First-principles data

When the TiO2-terminated BaTiO3(001)/Ir(001) interface is calculated with r²SCAN+rVV10 (remark: this method failed a lab check: a work of adhesion's change between two substrates), the interfacial work of separation is 1.88 J m-2, the W_adh (upper limit 2 × metal surface energy) is 1.88 J m-2 and the equilibrium wetting angle θ_eq is 118 degrees. We ran r²SCAN+rVV10 on CaS(100)/Ba2OTe(001) and found that its interfacial work of separation is 0.349 J m-2, its shortest interatomic distance across the interface is 3.30 angstrom and its interfacial dipole is 0.186 eV. When hexagonal La(0001)/AlN(0001)A, fit 3 is calculated with r²SCAN+rVV10 (remark: this method failed a lab check: work of separation), the interfacial work of separation is 3.21 J m-2. We ran r²SCAN+rVV10 on HfTe2(0001)/CdBr2(0001) [4H polytype] (remark: this method failed a lab check: work of separation) and found that its interfacial work of separation is 0.250 J m-2. When Al(111)/AlGaN2(110) [wurtzite (10-10)], fit 2 is calculated with r²SCAN+rVV10 (remark: this method failed a lab check: work of separation), the interfacial work of separation is 1.85 J m-2. We ran r²SCAN+rVV10 on Fm-3m HfC(100) on Pm-3n Nb3Au(100) and found that its interfacial work of separation is 2.98 J m-2, its shortest interatomic distance across the interface is 2.06 angstrom and its Φ(HfC) − Φ(Nb3Au) is 0.127 eV. We ran r²SCAN+rVV10 on cubic CdS(110)/GaSb(110) and found that its interfacial work of separation is 1.19 J m-2, its shortest interatomic distance across the interface is 2.36 angstrom and its interfacial dipole is 0.197 eV. We ran r²SCAN+rVV10 on LiBr(100)/Bi2OS2(001) and found that its interfacial work of separation is 0.535 J m-2, its shortest interatomic distance across the interface is 2.70 angstrom and its interfacial dipole is 0.403 eV. We ran r²SCAN+rVV10 on Fm-3m Cu(100) on Pm-3m Ni3Si(100), fit 2 and found that its interfacial work of separation is 5.10 J m-2, its shortest interatomic distance across the interface is 2.49 angstrom and its Φ(Cu) − Φ(Ni3Si) is -0.375 eV. We ran r²SCAN+rVV10 on the LaAlO3(11−20)/Mo(110) interface (remark: this method failed a lab check: a work of adhesion's change between two substrates) and found that its interfacial work of separation is 1.91 J m-2, its W_adh (upper limit 2 × metal surface energy) is 1.91 J m-2 and its equilibrium wetting angle θ_eq is 116 degrees. We ran r²SCAN+rVV10 on HfSiS(001)/Ta2Se3(10-1) and found that its interfacial work of separation is 0.330 J m-2, its shortest interatomic distance across the interface is 3.36 angstrom and its Φ(HfSiS) − Φ(Ta2Se3) is 0.196 eV. We ran r²SCAN+rVV10 on YNi2(111)/Li2O(111) (remark: this method failed a lab check: work of separation) and found that its interfacial work of separation is 1.28 J m-2. We ran r²SCAN+rVV10 on P42/nmc ZrO2(001) on Ama2 Sr2SnS4(100), fit 2 and found that its interfacial work of separation is 0.718 J m-2, its shortest interatomic distance across the interface is 2.40 angstrom and its interfacial dipole is 1.02 eV. When CeO2(111)/Ca2SnO4(010) is calculated with r²SCAN+rVV10, the interfacial work of separation is 1.43 J m-2, the shortest interatomic distance across the interface is 2.08 angstrom and the interfacial dipole is -0.891 eV. We ran r²SCAN+rVV10 on CdCl2(0001)/hexagonal MoS2(0001) and found that its interfacial work of separation is 0.239 J m-2, its shortest interatomic distance across the interface is 3.46 angstrom and its interfacial dipole is -0.0389 eV. We ran r²SCAN+rVV10 on Pd(111)/BeO(0001)A (remark: this method failed a lab check: work of separation) and found that its interfacial work of separation is 1.05 J m-2. When Fm-3m Li2S(110) on I-42d ZnSiAs2(101), fit 2 is calculated with r²SCAN+rVV10, the interfacial work of separation is 0.599 J m-2, the shortest interatomic distance across the interface is 2.32 angstrom and the interfacial dipole is -0.741 eV. We ran r²SCAN+rVV10 on F-43m InAs(110) on Pnma MoO3(100), fit 2 and found that its interfacial work of separation is 0.280 J m-2, its shortest interatomic distance across the interface is 1.80 angstrom and its interfacial dipole is -2.30 eV. We ran r²SCAN+rVV10 on Fm-3m CaS(100) on P63/mmc CuAlO2(10-10) and found that its interfacial work of separation is 0.479 J m-2, its shortest interatomic distance across the interface is 2.35 angstrom and its interfacial dipole is 0.0633 eV. We ran r²SCAN+rVV10 on tetragonal ZrO2(101)/Th2N2Te(101) and found that its interfacial work of separation is 1.00 J m-2, its shortest interatomic distance across the interface is 2.03 angstrom and its interfacial dipole is 1.47 eV. When TiW(100) [bcc (100)]/BAs(100), fit 2 is calculated with r²SCAN+rVV10 (remark: this method failed a lab check: work of separation), the interfacial work of separation is 3.74 J m-2. When Nb(110)/CaO(100), fit 2 is calculated with r²SCAN+rVV10 (remark: this method failed a lab check: work of separation), the interfacial work of separation is 1.11 J m-2. When F-43m ZnTe(110) on Fm-3m Na2Te(110) is calculated with r²SCAN+rVV10, the interfacial work of separation is 0.328 J m-2, the shortest interatomic distance across the interface is 2.71 angstrom and the interfacial dipole is 1.14 eV. We ran r²SCAN+rVV10 on Ti3Al(0001)/K2Te(111) (remark: this method failed a lab check: work of separation) and found that its interfacial work of separation is 0.915 J m-2.